DFT results

| compound | symmetry | case | functional | remark | result |
|---|---|---|---|---|---|
| reaction Ru(CO)4* → Ru(CO)3* + CO* on Ru/Si-terminated CsCl-type RuSi(110) precovered with 16.5 Ru per nm² | - | 0.97 nm² surface supercell | harmonic transition-state theory on RPBE//rev-vdW-DF2 | the program warned about an electronic state; an adsorbed state may be short-lived; it may split as it lands; may be too fast, as any rise to the separated fragments isn't counted | log10 kf(200 °C) in s⁻¹ 13.0; log10 kf(300 °C) in s⁻¹ 13.0; log10 kf(400 °C) in s⁻¹ 13.0 |
| gallium on the hafnium site near the interface of a-HfO2 on a-InGa3Zn2O8 | - | 6-coordinated site (all O) in amorphous HfO2, 0.8 Å away from interface 2 | TASK | one site in one model; a metastable level in HSE06; involves a charge at which the stack's own anions bond to each other; the same calculation in HSE06 missed its lab check | +1/0 CTL referenced to the VBM of amorphous InGa3Zn2O8 0.43 eV |
| a single Au adatom at a B step (with a triangular microfacet) of Hf(0001) | - | - | transition-state theory on PBEsol | the same calculation in r2SCAN+rVV10 missed its lab check on barriers | periphery-diffusion hopping rate per path along the foot of the step at 25 °C 6.4e+06 s⁻¹; periphery-diffusion hopping rate per path along the foot of the step at 100 °C 6.9e+07 s⁻¹; periphery-diffusion hopping rate per path along the foot of the step at 250 °C 1e+09 s⁻¹; periphery-diffusion hopping rate per path along the foot of the step at 400 °C 4.6e+09 s⁻¹ |
| WN | Pm-3m | He_i, in a 1 bar helium atmosphere, barring compound formation | r2SCAN | not checked against measurements | log₁₀ solubility of He (He/host atomic ratio) at 100 °C -28.7; log₁₀ solubility of He (He/host atomic ratio) at 400 °C -19.2; log₁₀ solubility of He (He/host atomic ratio) at 800 °C -14.8 |
| amorphous In-Ga-Zn-O (In:Ga:Zn = 1:1:2) | - | Zn atom (bonded to 4 O; 3.42 Å from the defect) at an O vacancy (charge +2; the missing O was bonded to 1 Ga and 3 Zn; nearest metals Zn at 2.2 Å, Zn at 2.3 Å, Zn at 2.3 Å, Ga at 2.7 Å and Zn at 3.2 Å) | r2SCAN | not checked against measurements; a learned potential made the glass; without the cell's charged background, about 0.2 eV higher per unit of positive charge; with the core hole its sign may differ | initial-state contribution to the Zn 1s binding energy shift from the average over Zn atoms in the defect-free film 0.00 eV; ΔEB(Zn 1s, initial state) with respect to the same site in the defect-free cell 0.12 eV |
| a-InZnO (In:Zn = 1:5) | - | O atom (bonded to 4 Zn at 1.87 to 2.19 Å), defect-free quenched configuration #6 | HSE06 on r²SCAN geometries | such values missed their lab check; a learned potential made the glass | ¹⁷O quadrupolar coupling constant C_Q 3.19 MHz |
| layered hexagonal (held flat) GaN with Ca on 8.33% of the cation sites and Si on 8.33% of the cation sites | - | clamped to the wurtzite phase's (0001) plane at +2% biaxial strain, one quasi-random Ga40Ca4Si4N48 cell | r2SCAN | not checked against measurements | unit-cell parameter a 3.273 Å; c-axis length 4.852 Å |
| α-cristobalite SiO2(101) with 4.9 single silanols per nm² | - | reaction O-Pd(acac)* + N2H4 → O-Pd(NHNH2)* + Hacac (co-reactant's ligand exchange; following O-H* + Pd(acac)2 → O-Pd(acac)* + Hacac; the grafted Pd is bonded to one O and one OH of the surface), 1.63 nm² cell | RPBE//r²SCAN+rVV10 | not checked against measurements; includes a rearrangement of the surface | ΔE_ads of the pre-reaction complex (negative when bound) -1.14 eV |
| first transition state in the aqueous cleavage of the Si-C bond of Si(OH)2F-CH2SiH3 (a cluster model of SiC or SiCO) by water (helped by NH3) | - | 3 further explicit waters, etchant at 1 mol/L, associative path; at this point: Si-O forms and H transfer | B3LYP-D4/C-PCM | - | Si–C(leaving group) distance 1.869 Å; absolute value of the imaginary frequency 500 1/cm; interatomic distance r(Si-O) for the developing bond 2.116 Å; angle θ between the incipient bond and the bond to the leaving group (LG) 88 degrees |
| freestanding Hf0.5Zr0.5O2 membrane with (101) faces and 8 cation layers, derived from the centrosymmetric Pbcn polymorph | - | indices based on a 4.9 × 5.7 × 5.2 Å unit cell, layered Hf/Zr ordering, 3 adsorbed H2O per face, 41 Å² surface cell | one-shot HSE06 on r²SCAN+rVV10 orbitals and geometries | not checked against measurements; the bare film is only metastable; sensitive to the arrangement of H | ionisation potential shift relative to the clean slab (measured from the bulk valence band maximum, averaged over the two faces) -0.90 eV |
| 4H-SiC | - | Ti_Si-O_C complex, 4H polytype, charge +1, spin 1/2, on the hexagonal site of C and the quasi-cubic site of Si, about Cs symmetry, nucleus: Ti with 3 C at 2.00 to 2.14 Å and 1 O at 2.13 Å, part of the defect and with the most spin | HSE06 | transition-metal guests' couplings missed their lab check; much of the isotropic part may be the PAW potential's error; the orbital term is left out, and may be large | principal titanium-47 hyperfine parameter closest to zero 12.8 MHz; principal value of A(⁴⁷Ti) with the second-largest magnitude 31.4 MHz; ⁴⁷Ti principal hyperfine coupling constant (largest in magnitude) 63.7 MHz; core correction A1c to the isotropic ⁴⁷Ti HFCC 51.5 MHz |
| HCOOH* dissociation to HCO* + OH* on Ru(10-15) with 1.2 chd/nm² preadsorbed | - | 1.69 nm² cell, chd: 1,3-cyclohexadiene | r²SCAN+rVV10//rev-vdW-DF2 | the same calculation in rev-vdW-DF2 missed its lab check on clean surfaces' barriers | Ea from the adsorbed reactant 0.47 eV; ETS − E(separately adsorbed products) 1.44 eV |